Task: estimate the HSE03 result for 4H-germanium carbide (relaxed from P63mc polymorph 2).
Answer: theoretical E_g (direct) 4.011 eV